Crystal	System	Theory	Remark	Interfacial Ti–Sr contact density (Ti in the film, Sr in the electrode) [per nm²]	Shortest distance from a film titanium atom to an electrode strontium atom [Å]	Mean contact distance d(Ti_film–Sr_electrode) [Å]	Interfacial Pb–Sr contact density (Pb in the film, Sr in the electrode) [per nm²]	Shortest distance from a film lead atom to an electrode strontium atom [Å]	Mean contact distance d(Pb_film–Sr_electrode) [Å]
Au(001)/PbTiO3(001)/SrRuO3(001) capacitor, listed top to bottom, with SrO-ended SrRuO3 and tetragonal P4mm PbTiO3, in short circuit	17 cation planes thick, ending in TiO2, cubic perovskite SrRuO3 and fcc Au strained to fit the film, abrupt single-domain model, polarized away from the top interface, at the interface that the polarization points toward	r2SCAN+rVV10	not checked against measurements; the top electrode is strained by up to 5.7%	26.6	3.43	3.43	6.6	3.98	3.98